Formula  Case  Method  Remark  Result
oxidation of the Si–H bond in SiH2(OH)-H by H2O2 in aqueous solution  explicit solvation by 3 extra waters, 1 molar etchant, oxidation in more than one elementary step  ωB97M-V/SMD//B3LYP-D4  this method missed its lab check; in ωB97M-V/SMD it lies below a neighboring minimum, so is no barrier from that side  ΔG_TS1 vs. isolated reactants (Si–O bond making plus 2 H transfers, T = 25 °C) 76.1 kJ mol⁻¹
reaction of H3PO4 with the germanium silicate model compound GeF3-OSi(OH)3 to break the Ge–O bond under aqueous conditions  associative pathway, 3 additional explicit waters, etchant concentration 1 mol/L  r²SCAN-D4/SMD//B3LYP-D4  this method missed its lab check; no saddle was found, so a constrained structure stands in for it  ΔG‡(TS1) vs. separated reactants (Ge–O formation, 25 °C) 5.5 kJ mol⁻¹
H3PO4-induced rupture of the Si-O linkage in the Si(C6H5)(OH)2-OSiH3 cluster (a model of a low-k film or a silane monolayer) in aqueous solution  associative pathway, 3 additional explicit waters, etchant concentration 1 mol/L  r²SCAN-D4/SMD//B3LYP-D4  this method missed its lab check; in ωB97M-V/SMD it lies below a neighboring minimum, so is no barrier from that side  ΔG‡(TS1) vs. separated reactants (Si–O formation, 25 °C) 50.2 kJ mol⁻¹
cleavage of the Si–Br bond in Si(SiH3)3–Br (a cluster model of halogen-etched silicon) by HF in aqueous solution  associative pathway, 6 additional explicit waters, etchant concentration 1 mol/L  ωB97M-V/SMD//B3LYP-D4  this method missed its lab check; no saddle was found, so a constrained structure stands in for it  ΔG‡(TS1) vs. separated reactants (Si–F formation, 25 °C) 33.8 kJ mol⁻¹
Ge-Si bond oxidation by H2O2 + HF in water (SiGe, cluster model GeH2(OH)-SiH3)  +3 explicit H2O, [preassociated etchant] = 1 M, stepwise oxidation  ωB97M-V/C-PCM//B3LYP-D4  this method missed its lab check; no saddle was found, so a constrained structure stands in for it  ΔG‡(TS1) vs. separated reactants (Si–F formation, 25 °C) 85.8 kJ mol⁻¹
Ge-Ge bond cleavage in Ge(GeH3)3-GeH3 (a cluster model of germanium) by NH2O⁻ in aqueous solution  direct reaction in 1 M etchant without forming an adduct, 3 extra explicit solvent waters  r²SCAN-D4/SMD//B3LYP-D4  this method missed its lab check; no saddle was found, so a constrained structure stands in for it  free energy ΔG at 25 °C of the first activated complex, in which Ge-O forms as Ge-Ge breaks, taking the separated reactants as zero 101.8 kJ mol⁻¹
aq. Br2 oxidation of Al(OH)2(H2O)-PH2 (Al-P bond, AlP cluster model)  explicit solvation by 3 extra waters, 1 molar etchant, oxidation in more than one elementary step  PBE0-D3(BJ)/SMD//B3LYP-D4  this method missed its lab check; no saddle was found, so a constrained structure stands in for it; in ωB97M-V/SMD it lies below a neighboring minimum, so is no barrier from that side; includes the metal's uptake of water; the metal may hold too few waters  first transition-state Gibbs energy relative to separated reactants for P–Br formation and Br–Br dissociation at 25 °C -10.5 kJ mol⁻¹; ΔG of TS2 vs. separated reactants (Al–P cleavage, 25 °C) -198.9 kJ mol⁻¹
F⁻-mediated oxidation of the Si-Si linkage of cluster SiHF2-SiH3 (silicon model) by H2O2 in H2O  +3 explicit H2O, [preassociated etchant] = 1 M, stepwise oxidation  PBE0-D3(BJ)/SMD//B3LYP-D4  this method missed its lab check; no saddle was found, so a constrained structure stands in for it  ΔG‡(TS1) vs. separated reactants (Si–O formation, 25 °C) 17.1 kJ mol⁻¹
water attack on cluster-modeled SiGe (Si(OH)3-Ge(SiH3)3) with Si-Ge bond rupture in aqueous solution  pure water, 3 explicit water molecules added, via the associative pathway  PBE0-D3(BJ)/SMD//B3LYP-D4  this method missed its lab check; in ωB97M-V/SMD it lies below a neighboring minimum, so is no barrier from that side  ΔG‡(TS1) vs. separated reactants (Si–O formation, 25 °C) 58.5 kJ mol⁻¹; TS3 free energy referenced to the free reactants (H transfer, 25 °C) 24.2 kJ mol⁻¹
oxidation of the Si–H bond in the silicon cluster model Si(SiH3)3–H by HO2⁻ in aqueous solution  1 extra explicit H2O, 1 M etchant, multistep oxidation  r²SCAN-D4/SMD//B3LYP-D4  this method missed its lab check; in ωB97M-V/SMD it lies below a neighboring minimum, so is no barrier from that side; with so few waters the separated reactants lie too high, so the etchant seems too reactive  ΔG‡(TS1) vs. separated reactants (Si–O formation, 25 °C) 25.3 kJ mol⁻¹
aqueous cleavage of the Si-C bond of SiF3-CH=CH2 (a cluster model of a low-k film, as made or after a plasma) by HF  associative pathway, 3 additional explicit waters, etchant concentration 1 mol/L  LC-ωPBE-D3(BJ)/SMD//B3LYP-D4  this method missed its lab check; in ωB97M-V/SMD it lies below a neighboring minimum, so is no barrier from that side  ΔG_TS1 referenced to the separate reactants (Si–F bond making and H transfer, T = 25 °C) 34.5 kJ mol⁻¹
the aqueous oxidation of the Si-Si bond of Si(OH)3-Si(SiH3)3 (a cluster model of silicon) by H2O2  3 further explicit waters, etchant at 1 mol/L, multistep oxidation  PBE0-D3(BJ)/SMD//B3LYP-D4  this method missed its lab check; in ωB97M-V/SMD it lies below a neighboring minimum, so is no barrier from that side  ΔG_TS1 referenced to the separate reactants (Si–O bond making and H transfer, T = 25 °C) 71.5 kJ mol⁻¹
hydrolytic cleavage of the Si-O bond in aqueous Si(CH3)2F-OSiH3 (a cluster representing a low-k OSG dielectric)  pure water, 3 explicit water molecules added, via the associative pathway  ωB97M-V/SMD//B3LYP-D4  this method missed its lab check; no saddle was found, so a constrained structure stands in for it; in ωB97M-V/SMD it lies below a neighboring minimum, so is no barrier from that side  ΔG‡(TS1) vs. separated reactants (Si–O formation, 25 °C) 88.1 kJ mol⁻¹
hydrolytic Si–O bond scission by water alone in aqueous Si(OH)3-OSn(OH)3 (a molecular model of tin silicate)  pure water, 3 explicit water molecules added, via the associative pathway  LC-ωPBE-D3(BJ)/SMD//B3LYP-D4  this method missed its lab check; in ωB97M-V/SMD it lies below a neighboring minimum, so is no barrier from that side; includes the metal's uptake of water; the metal may hold too few waters; forms with a further bridge, which can be much lower, were left out  ΔG‡(TS1) vs. separated reactants (Si–O formation, 25 °C) 24.3 kJ mol⁻¹
breaking of the Si-C bond in a cluster model of SiC or SiCO, SiF3-CH2CH2SiH3, through acid hydrolysis with H3O⁺ in water  associative pathway, 3 additional explicit waters, etchant concentration 1 mol/L  r²SCAN-D4/SMD//B3LYP-D4  this method missed its lab check; in ωB97M-V/SMD it lies below a neighboring minimum, so is no barrier from that side; probably too high, as the hydronium must stay beside the bond  ΔG‡(TS1) vs. separated reactants (Si–O formation, 25 °C) 61.7 kJ mol⁻¹
the aqueous cleavage of the Si-N bond of Si(NH2)2F-N(SiH3)2 (a cluster model of silicon nitride) by H3PO4 with H3O⁺  3 further explicit waters, etchant at 1 mol/L, its parts already together, associative path  ωB97M-V/C-PCM//B3LYP-D4  this method missed its lab check; no saddle was found, so a constrained structure stands in for it  ΔG‡(TS1) vs. separated reactants (Si–O formation, 25 °C) 6.6 kJ mol⁻¹; Gibbs free energy of TS3 (Si-O bond formation) relative to the separated reactants at 25 °C -51.7 kJ mol⁻¹